Computed values

- Bi₂PtSe (#166): TM DOS near E_F (about ±0.2 eV) 0.512 states/eV per atom, Fermi-surface average of v_F 8.899 10⁵ m/s
- GeHf₂(101) slab (#140), slab thickness = 8.2 Å: MS-B86bl DOS near E_F (about ±0.2 eV) 0.698 states/eV per atom